formula  space group  case  theory  remark  result
cubic Dy2O3  -  calcium incorporated on the dysprosium sublattice, substitutional 8a site bonded to 6 O, mean bond length at the site 2.28 Å, atoms exchanged with the pure elemental phases  HSE06  the guest's 4f shell is frozen; not checked against measurements  energy of formation for net charge +1 with the electron chemical potential at the VBM 3.66 eV
zinc-blende CdTe  -  sodium at an interstitial site, under the most favourable growth conditions for the dopant, Δμ_Na = -1.19 eV relative to the elemental phase  r2SCAN+rVV10 with HSE06 band edges + a hydrogenic model with r2SCAN's band mass  a lower state may be missing; not checked against measurements  energy of formation for net charge 0 with the electron chemical potential at the VBM 0.92 eV
rhombohedral YOF  R-3m  Ba on Y's site, in the growth that favours it most, with chemical potentials relative to the elements of -5.53 eV for Ba and -8.04 eV for Y  r2SCAN with HSE06 band edges + a polaron self-interaction correction  not checked against measurements  energy of formation for net charge 0 with the electron chemical potential at the VBM 2.86 eV
Si2CN4  Aea2  nickel at an interstitial site, under the most favourable growth conditions for the dopant, Δμ_Ni = 0 eV relative to the elemental phase  r2SCAN with HSE06 band edges  a lower state may be missing; an unsure finite-size correction; not checked against measurements  energy of formation for net charge +2 with the electron chemical potential at the VBM -1.90 eV; energy of formation for net charge -3 with the electron chemical potential at the VBM 16.11 eV; energy of formation for net charge -4 with the electron chemical potential at the VBM 22.50 eV
ordered Hf0.5Zr0.5O2  P21  palladium incorporated on the hafnium sublattice, ordered alloy, under the most favorable growth conditions for the defect, Δμ_Pd = -0.08 eV and Δμ_Hf = -9.21 eV relative to the elemental phases  r2SCAN with HSE06 band edges  not checked against measurements  energy of formation for net charge +1 with the electron chemical potential at the VBM 1.08 eV; energy of formation for net charge 0 with the electron chemical potential at the VBM 1.97 eV; energy of formation for net charge -1 with the electron chemical potential at the VBM 4.08 eV; energy of formation for net charge -2 with the electron chemical potential at the VBM 6.98 eV; energy of formation for net charge -3 with the electron chemical potential at the VBM 10.81 eV; energy of formation for net charge -4 with the electron chemical potential at the VBM 14.97 eV
ordered Mg0.5Zn0.5O  Pmc21  palladium at an interstitial site, atomically ordered alloy, growth limit most favourable to defect formation, palladium chemical potential of 0 eV measured from the element  r2SCAN with HSE06 band edges  a lower state may be missing; an unsure finite-size correction; not checked against measurements  energy of formation for net charge +3 with the electron chemical potential at the VBM 0.13 eV; energy of formation for net charge +2 with the electron chemical potential at the VBM 0.65 eV
ordered AlSb0.125As0.875  F-43m  potassium at an interstitial site, atomically ordered alloy, growth limit most favourable to defect formation, potassium chemical potential of -0.95 eV measured from the element  r2SCAN with HSE06 band edges  a lower state may be missing; not checked against measurements  energy of formation for net charge +1 with the electron chemical potential at the VBM 2.45 eV; formation energy with the Fermi level at midgap 3.27 eV
ordered Ga0.25Al0.75P  P-43m  sodium incorporated on the gallium sublattice, ordered alloy, under the most favorable growth conditions for the defect, Δμ_Na = -0.71 eV and Δμ_Ga = -0.74 eV relative to the elemental phases  r2SCAN with HSE06 band edges + a polaron self-interaction correction  not checked against measurements  energy of formation for net charge -1 with the electron chemical potential at the VBM 3.93 eV
ordered In0.25Al0.75P  P-43m  lanthanum incorporated on the aluminum sublattice, ordered alloy, under the most favorable growth conditions for the defect, Δμ_La = -3.45 eV and Δμ_Al = -1.32 eV relative to the elemental phases  r2SCAN with HSE06 band edges  not converged with the cell's size; not checked against measurements  energy of formation for net charge +1 with the electron chemical potential at the VBM 2.15 eV; energy of formation for net charge 0 with the electron chemical potential at the VBM 2.37 eV; formation energy with the Fermi level at midgap 2.37 eV
ordered In0.125Al0.875N  Cm  palladium incorporated on the aluminum sublattice, ordered alloy, lattice site 2a, coordination shell N ×4 at avg. 1.91 Å, Δμ(Pd) = -1.53 eV, Δμ(Al) = -3.06 eV w.r.t. the pure elements  r2SCAN with HSE06 band edges  not checked against measurements  energy of formation for net charge +2 with the electron chemical potential at the VBM 4.08 eV; energy of formation for net charge +1 with the electron chemical potential at the VBM 4.33 eV; energy of formation for net charge 0 with the electron chemical potential at the VBM 5.52 eV; energy of formation for net charge -1 with the electron chemical potential at the VBM 7.92 eV; energy of formation for net charge -2 with the electron chemical potential at the VBM 11.30 eV; formation energy with the Fermi level at midgap 5.52 eV
InAlP2  P-4m2  interstitial Mg, in the growth that favours it most, with chemical potentials relative to the elements of -0.87 eV for Mg  r2SCAN with HSE06 band edges  a lower state may be missing; the guest may have taken a host atom's site; not checked against measurements  energy of formation for net charge 0 with the electron chemical potential at the VBM 3.53 eV
zinc-blende GaP  -  vanadium incorporated on the gallium sublattice, under the most favourable growth conditions for the dopant, Δμ_V = -1.72 eV and Δμ_Ga = -0.93 eV relative to the elemental phases  r2SCAN with HSE06 band edges  not converged with the cell's size; not checked against measurements  energy of formation for net charge +1 with the electron chemical potential at the VBM 1.44 eV
GaSb-I  -  lead incorporated on the gallium sublattice, under the most favourable growth conditions for the dopant, Δμ_Pb = -0.07 eV and Δμ_Ga = -0.42 eV relative to the elemental phases  r2SCAN+rVV10 with HSE06 band edges  an unsure finite-size correction; not checked against measurements  energy of formation for net charge +1 with the electron chemical potential at the VBM 0.47 eV; energy of formation for net charge 0 with the electron chemical potential at the VBM 1.28 eV; energy of formation for net charge -1 with the electron chemical potential at the VBM 2.24 eV; formation energy with the Fermi level at midgap 0.91 eV
GaAl7N8  Cm  interstitial Pt, an ordered alloy, with the pure elements as reservoirs  HSE06  a lower state may be missing; a hybrid suits this metal reservoir poorly; not checked against measurements  energy of formation for net charge +4 with the electron chemical potential at the VBM 2.98 eV; energy of formation for net charge +3 with the electron chemical potential at the VBM 3.53 eV; energy of formation for net charge +2 with the electron chemical potential at the VBM 4.50 eV; energy of formation for net charge +1 with the electron chemical potential at the VBM 5.53 eV; energy of formation for net charge -1 with the electron chemical potential at the VBM 11.80 eV; energy of formation for net charge -2 with the electron chemical potential at the VBM 16.45 eV
ordered Mg0.5Zn0.5Se  P-4m2  boron incorporated on the zinc sublattice, ordered alloy, under the most favorable growth conditions for the defect, Δμ_B = -0.41 eV and Δμ_Zn = -1.59 eV relative to the elemental phases  r2SCAN+rVV10 with HSE06 band edges  not checked against measurements  energy of formation for net charge +1 with the electron chemical potential at the VBM -0.08 eV; energy of formation for net charge -1 with the electron chemical potential at the VBM 5.44 eV; formation energy with the Fermi level at midgap 1.39 eV
beta-Si3N4  P63/m  interstitial B, in the growth that favours it most, with chemical potentials relative to the elements of -0.51 eV for B  r2SCAN with HSE06 band edges  a lower state may be missing; the guest may have taken a host atom's site; not checked against measurements  energy of formation for net charge -3 with the electron chemical potential at the VBM 18.91 eV